First-principles data

We ran PBEsol on InBSb2 [P3m1] (+1.6% biaxial strain in the (11-20) plane) and found that its mean density of states in a window of roughly ±0.2 eV centred on E_F is 0.284 states/eV per atom, its average v_F is 5.019 10⁵ m/s, its E(ε) − E(0) is 4.069 meV/atom and its avg. in-plane stress (+ = tension) is 1.625 GPa.
We ran r²SCAN+rVV10 on VSn₂S₅Se [P3m1] and found that its mean density of states in a window of roughly ±0.2 eV centred on E_F is 0.197 states/eV per atom, its spin polarization near E_F is 86.37 % and its max. atomic spin moment m_s is 1.382 μB.
When La₂NiTiO₆ [P4/mmm] (same cell size and shape as La₂NiAlO₆) is calculated with PBEsol, the mean density of states in a window of roughly ±0.2 eV centred on E_F is 0.182 states/eV per atom.
We ran PBE on TiSi (titanium monosilicide) [Cmmm] (-2% [100] uniaxial strain) and found that its mean density of states in a window of roughly ±0.2 eV centred on E_F is 0.589 states/eV per atom, its E(ε) − E(0) is 2.111 meV/atom and its longitudinal stress in uniaxial tension (+) or compression (−) is -2.458 GPa.
When AgBiPI [Pm] (at 1.5 GPa) is calculated with PBEsol, the mean density of states in a window of roughly ±0.2 eV centred on E_F is 0.257 states/eV per atom.
When LaNiSi [I4₁md] ((001) biaxial strain, ε_∥ = -4.5%, ε_⊥ = 0) is calculated with r²SCAN, the mean density of states in a window of roughly ±0.2 eV centred on E_F is 0.672 states/eV per atom, the E(ε) − E(0) is 62.00 meV/atom and the avg. in-plane stress (+ = tension) is -11.78 GPa.
We ran revPBE on AuAlTeSe [P4/nmm] and found that its mean density of states in a window of roughly ±0.2 eV centred on E_F is 0.233 states/eV per atom.
We ran LDA on TaPbS₃Te [P3m1] (at a pressure of 0.5 GPa) and found that its mean density of states in a window of roughly ±0.2 eV centred on E_F is 0.547 states/eV per atom.
We ran PBE on AlCu [R3̄m] and found that its mean density of states in a window of roughly ±0.2 eV centred on E_F is 0.328 states/eV per atom and its average v_F is 9.174 10⁵ m/s.
We ran r²SCAN on MgCu₂ [Fd3̄m] and found that its mean density of states in a window of roughly ±0.2 eV centred on E_F is 0.397 states/eV per atom.
We ran PBEsol on VNbO₄ [Cmmm] and found that its mean density of states in a window of roughly ±0.2 eV centred on E_F is 0.560 states/eV per atom, its spin polarization near E_F is 84.50 % and its max. atomic spin moment m_s is 1.800 μB.
When a nanosheet of TaSSe (same cell size and shape as MoSSe) is calculated with PBEsol, the mean density of states in a window of roughly ±0.2 eV centred on E_F is 0.876 states/eV per atom.
When Ag₂CuSn [Pmn2₁] is calculated with r²SCAN, the mean density of states in a window of roughly ±0.2 eV centred on E_F is 0.262 states/eV per atom.
We ran revPBE on hexagonal vanadium diboride and found that its mean density of states in a window of roughly ±0.2 eV centred on E_F is 0.426 states/eV per atom and its average v_F is 4.705 10⁵ m/s.
When Co₄HfNbSi₄ [Cmmm] is calculated with r²SCAN, the mean density of states in a window of roughly ±0.2 eV centred on E_F is 0.419 states/eV per atom.
When V₂C (vanadium hemicarbide) [P3̄m1] is calculated with LAK, the mean density of states in a window of roughly ±0.2 eV centred on E_F is 0.371 states/eV per atom and the average v_F is 2.396 10⁵ m/s.
We ran PBEsol on a nanosheet of MoTaSe₄ and found that its mean density of states in a window of roughly ±0.2 eV centred on E_F is 0.474 states/eV per atom.
When Ti₂TaMoSi₄ [Pmm2] is calculated with LDA, the mean density of states in a window of roughly ±0.2 eV centred on E_F is 0.433 states/eV per atom.
We ran PBEsol on tetra-auricupride (CuAu) and found that its mean density of states in a window of roughly ±0.2 eV centred on E_F is 0.291 states/eV per atom.
When CoBC [P6̄m2] (at a pressure of 6 GPa) is calculated with PBE, the mean density of states in a window of roughly ±0.2 eV centred on E_F is 0.974 states/eV per atom, the average v_F is 2.011 10⁵ m/s, the spin polarization near E_F is -85.53 % and the max. atomic spin moment m_s is 1.530 μB.
We ran LDA on Zr₂AgCuSi₄ [P4̄m2] (-0.5% [110] uniaxial strain) and found that its mean density of states in a window of roughly ±0.2 eV centred on E_F is 0.388 states/eV per atom, its E(ε) − E(0) is 0.276 meV/atom and its longitudinal stress in uniaxial tension (+) or compression (−) is -1.294 GPa.
We ran PBE on Fe₄Pt [I4/mmm] and found that its mean density of states in a window of roughly ±0.2 eV centred on E_F is 0.939 states/eV per atom, its spin polarization near E_F is -64.24 % and its max. atomic spin moment m_s is 2.818 μB.
When a sheet of TaWS4 (-1.5% biaxial strain in its plane) is calculated with LDA, the mean density of states in a window of roughly ±0.2 eV centred on E_F is 0.459 states/eV per atom, the E(ε) − E(0) is 7.712 meV/atom and the mean normal membrane stress (tension positive) is -2.734 N/m.
When BC8 germanium (at a pressure of 8 GPa) is calculated with PBEsol, the mean density of states in a window of roughly ±0.2 eV centred on E_F is 0.193 states/eV per atom and the enthalpy relative to the diamond phase is 19.74 meV/atom.
We ran PBEsol on ErVO₄ (erbium vanadate) [I4̄m2] (same cell size and shape as ErTaO₄) and found that its mean density of states in a window of roughly ±0.2 eV centred on E_F is 1.005 states/eV per atom, its spin polarization near E_F is -97.60 % and its max. atomic spin moment m_s is 2.840 μB.
We ran r²SCAN on Mg₂TlAl [F4̄3m] and found that its mean density of states in a window of roughly ±0.2 eV centred on E_F is 0.409 states/eV per atom.
When AuCuSn8 [C222] (-1% uniaxial strain along [100]) is calculated with r²SCAN, the mean density of states in a window of roughly ±0.2 eV centred on E_F is 0.413 states/eV per atom.
When Pd₃Ag [Cmmm] is calculated with PBE, the mean density of states in a window of roughly ±0.2 eV centred on E_F is 1.083 states/eV per atom and the average v_F is 3.407 10⁵ m/s.
When MoN (molybdenum mononitride) [P6₃/mmc] (-0.8% (0001) biaxial strain) is calculated with PBEsol, the mean density of states in a window of roughly ±0.2 eV centred on E_F is 0.378 states/eV per atom, the E(ε) − E(0) is 2.928 meV/atom and the avg. in-plane stress (+ = tension) is -6.127 GPa.
We ran optB88-vdW on CrTaS4 [P-6m2] and found that its mean density of states in a window of roughly ±0.2 eV centred on E_F is 0.447 states/eV per atom.
We ran PBE on a nanosheet of HfSTe (+1.2% equibiaxial in-plane strain) and found that its mean density of states in a window of roughly ±0.2 eV centred on E_F is 0.183 states/eV per atom, its E(ε) − E(0) is 2.249 meV/atom and its mean normal membrane stress (tension positive) is 0.855 N/m.
We ran LDA on PtNi₃Si₄ [R3] (at a pressure of 3 GPa) and found that its mean density of states in a window of roughly ±0.2 eV centred on E_F is 0.362 states/eV per atom.